Calculated properties

## orthorhombic AlB3N4 in Pmm2, pressurized to 3 GPa
PBE+D3(BJ) results
largest B–ligand distance in the first coordination shell: 1.582 Å
volume strain εV: -6.777 %

## FeCoB2 in P21/m, -0.75% uniaxial strain along [010]
GGA-PBE results
largest B–ligand distance in the first coordination shell: 1.810 Å
average transverse strain: 0.279 %

## orthorhombic Y2FeCo3B4 in C222, +2.4% axial strain in the [001] direction
GGA-PBEsol results
largest B–ligand distance in the first coordination shell: 2.004 Å
average transverse strain: -0.490 %

## orthorhombic In2BSbAs2 in Imm2, -2.25% (001) biaxial strain
GGA-PBEsol results
largest B–ligand distance in the first coordination shell: 2.062 Å
out-of-plane strain normal to (001): 1.993 %

## orthorhombic FeNiB in Ima2
GGA-PBEsol results
largest B–ligand distance in the first coordination shell: 2.150 Å

## orthorhombic FeCo2NiB2 in Fmm2, -2% (100) biaxial strain
GGA-PBEsol results
largest B–ligand distance in the first coordination shell: 2.127 Å
out-of-plane strain normal to (100): 2.271 %

## monoclinic Sc4InB2N7 in Cm, -0.5% (001) biaxial strain
GGA-PBE results
largest B–ligand distance in the first coordination shell: 1.420 Å
out-of-plane strain normal to (001): 0.441 %

## monoclinic AlB4N3As2 in Cm, pressurized to 4 GPa
r2SCAN+D3(BJ) results
largest B–ligand distance in the first coordination shell: 1.509 Å
volume strain εV: -9.513 %

## monoclinic AlB5N3P3 in Cm, -1.6% (001) biaxial strain
PBE+D3(BJ) results
largest B–ligand distance in the first coordination shell: 1.878 Å
out-of-plane strain normal to (001): 0.806 %

## AlB5P6 in Amm2, at 1.5 GPa
PBE+D3(BJ) results
largest B–ligand distance in the first coordination shell: 1.937 Å
volume strain εV: -4.413 %

## orthorhombic LiCuB2C2 in Imm2, -0.8% axial strain in the [001] direction
GGA-PBEsol results
largest B–ligand distance in the first coordination shell: 1.592 Å
average transverse strain: 0.227 %

## β-iron monoboride in Pnma, +2% (001) biaxial strain
GGA-PBE results
largest B–ligand distance in the first coordination shell: 1.808 Å
out-of-plane strain normal to (001): -1.425 %

## monoclinic Al3B5N8 in C2, +1.5% (100) biaxial strain
rev-vdW-DF2 results
largest B–ligand distance in the first coordination shell: 1.593 Å
out-of-plane strain normal to (100): -1.628 %

## monoclinic B8N7P in Cm, -0.8% axial strain in the [100] direction
GGA-PBE results
largest B–ligand distance in the first coordination shell: 1.823 Å
average transverse strain: 0.086 %

## AlBN2 in Pmm2, at 4.5 GPa
r2SCAN+D3(BJ) results
largest B–ligand distance in the first coordination shell: 1.541 Å
volume strain εV: -9.595 %

## monoclinic FeCoB in Cm, -1.6% axial strain in the [010] direction
GGA-PBEsol results
largest B–ligand distance in the first coordination shell: 2.146 Å
average transverse strain: 0.465 %

## Ni4B3 in C2/c, -3% biaxial strain in the (100) plane
GGA-PBE results
largest B–ligand distance in the first coordination shell: 2.160 Å
out-of-plane strain normal to (100): 2.455 %

## CoB in Pnma
r²SCAN results
largest B–ligand distance in the first coordination shell: 2.128 Å

## orthorhombic MoCo2B4 in Immm, +1.5% (010) biaxial strain
GGA-PBEsol results
largest B–ligand distance in the first coordination shell: 2.046 Å
out-of-plane strain normal to (010): -1.079 %

## orthorhombic InBAsSb in Pmm2, +0.5% (001) biaxial strain
GGA-PBEsol results
largest B–ligand distance in the first coordination shell: 2.072 Å
out-of-plane strain normal to (001): -0.605 %